- palladosilicide (palladium silicide): PBE+D3 lattice parameter a 6.473 angstrom, lattice constant c 3.444 angstrom [lab value: a = 6.49, c = 3.43 Å (C22)]